Calculated properties

* [Pt(NH3)3(OH)]+ (solvent: water), square-planar geometry, singlet state: ωB97M-V/SMD//B3LYP-D4 with no outer waters lowest Wiberg bond order from Pt to ammonia 0.41, highest Wiberg bond order from Pt to ammonia 0.42, Wiberg bond order from Pt to hydroxide 0.46